{"compound": "β-Si3N4(10-10) with 4.5 NH2 and 4.5 NH per nm²", "system": "N atom (bonded to 2 C and Hf; one of 4 alike) of intact adsorbed Hf(NMe2)4, coverage 0.76 per nm²", "method": "r²SCAN ΔSCF on r²SCAN+rVV10 geometries", "remark": "its lab check passed, but had no case like this", "core-level N 1s binding energy (from the vacuum level of the adsorbate-free surface, calibrated to one measured line) [eV]": 400.87, "core-level N 1s binding-energy shift (relative to the substrate's own line) [eV]": -0.48, "initial-state part of the N 1s shift (relative to the substrate's own line) [eV]": -0.81, "final-state (screening) part of the N 1s shift (relative to the substrate's own line) [eV]": 0.33}
{"compound": "bare GaN(10-10)", "system": "surface N atom (bonded to 3 Ga, and to C of the adsorbate; 0.1 Å below the adsorbate-free surface's top heavy atom) beside intact adsorbed CoCp(CO)2, coverage 1.01 per nm²", "method": "HSE06 ΔSCF on r²SCAN+rVV10 geometries", "remark": "its lab check passed, but had no case like this", "core-level N 1s binding energy (from the vacuum level of the adsorbate-free surface, calibrated to one measured line) [eV]": 402.67, "core-level N 1s binding-energy shift (relative to the substrate's own line) [eV]": 0.88}